Computed values

## Pt₃Rh (Pm3̄m)
SCAN results
DOS within ~0.2 eV of EF: 1.648 states/eV per atom
average band velocity magnitude at EF: 3.456 10⁵ m/s